Computed values

compound, space group, system, functional, remark, result
cubic MgO, "Fm3̄m, cubic", "Ge atom occupying a Mg lattice site, q = +2, defect density 1×10²⁰ cm⁻³, without phonon-carrier scattering", r²SCAN + T-matrix and Boltzmann transport, this method missed its lab check on dopants that give free carriers; the defect's scattering is probably a little low, mean phonon-defect scattering rate (2 THz) 0.51 ns⁻¹; mean phonon-defect scattering rate (3 THz) 3.1 ns⁻¹; mean phonon-defect scattering rate (4 THz) 16 ns⁻¹; mean phonon-defect scattering rate (6 THz) 160 ns⁻¹; mean phonon-defect scattering rate (8 THz) 110 ns⁻¹; mean phonon-defect scattering rate (12 THz) 130 ns⁻¹
Hf/N-terminated HfN(100) with adsorbed CHC, -, -, rev-vdW-DF2, the program warned about an electronic state, net Bader charge on the adsorbate -1.06 e; work function change on adsorption (one adsorbate per 1.03 nm²) 0.43 eV; highest harmonic wavenumber of the adsorbate 3107 cm-1
zinc-blende GaP, -, "H interstitial, q = +1, defect density 1×10²⁰ cm⁻³, without phonon-carrier scattering", PBEsol (partly with r²SCAN force constants) + T-matrix and Boltzmann transport, "the same calculation in r2SCAN missed its lab check on dopants that give free carriers; the defect's scattering is probably a little low; rough, as an atom is too loosely held to be harmonic", reduction of the lattice thermal conductivity at 300 K 70 %; added thermal resistivity at 300 K 24 m K/kW
SiClI adsorbed on Si-terminated C49-TiSi2(021) (axes a < c < b), -, -, rev-vdW-DF2, this method missed its lab check, "formation energy (against HCl(g), SiH4(g), HI(g) and H2(g)) -2.38 eV"
hydroxylated m-ZrO₂(1̄11) with 4.5 × 10¹⁴ bridging OH/cm², -, "reaction MoOF4 → MoOF3* + F*, 1.33 nm² surface unit cell", r²SCAN+rVV10, this method missed its lab check on barriers, transition-state energy (relative to the separated reactants) -1.66 eV
the gas-phase dissociative ionization e⁻ + AuMe(CO) → Au(CO)⁺ + CH3 + 2 e⁻, -, -, B2GP-PLYP-D3(BJ)//ωB97X-D3(BJ), not checked against measurements, thermochemical threshold energy at 0 K 11.06 eV
a-SiO₂ after densification, -, "reaction Si-O + HF → Si-F + H-O of one molecule with one Si-O bond, attack on Si bonded to 4 O, cleaving one typical 1.62 Å bond to O that bridges 2 Si at 139°", PBE0-D3(BJ) on r²SCAN+rVV10 geometries, "barely checked against measurements; the glass is a bond-switching model; probably about 0.2 eV too low, to judge by coupled cluster on molecules; the attacked bond doesn't fully break", transition-state energy (relative to the free gas and the empty glass) 1.25 eV; activation barrier (from the molecule's lowest state beside the bond) 1.16 eV
gaseous chlorodimethylgallium (GaMe2Cl), -, "Cl atom (bonded to Ga), in the isolated-molecule limit", PBEsol ΔSCF on r²SCAN+rVV10 geometries, "its lab check passed, but lacked some of these elements", "core-level Cl 2p3/2 binding energy (from the vacuum level, calibrated to one measured line) 204.89 eV; core-level Cl 2p3/2 binding-energy shift (relative to Cl bonded to H in gaseous HCl) -2.50 eV"